Crystal & Space group & Case & Theory & Energy quantum of the softest of the three localised oxygen vibrations with the host held fixed [meV] & Second-lowest of the three local vibrational mode energies of O (host atoms fixed) [meV] & ħω_max of the three O modes (fixed host) [meV] \\
\hline
RuTi & Pm-3m & O trapped at a vacancy of Ru, O next to 1 Ru and 4 Ti & DFT (r2SCAN) & 55 & 55 & 67 \\